Calculated properties

Within hybrid DFT (HSE06), an As_2O≡Ga• centre near the interface of Al2O3 on Ga-terminated GaAs(001) (GaAs side, 0.7 Å from interface 1, i.e. the upper (001) face of GaAs with cation termination meeting Al2O3) (remark: one site in one model; this method failed its lab check on Si and SiC) is found to have an ε(+1/-1) − E_VBM, GaAs of 1.13 eV.